Simulation summary

Compound & Symmetry & Method & ΔH$_f$ [eV atom⁻¹] \\
\hline
orthorhombic V$_2$AlO$_4$ & Imma & r2SCAN+U & -2.60 \\
trigonal HfTh$_2$O$_6$ & P$\bar{3}$m1 & r²SCAN & -3.98 \\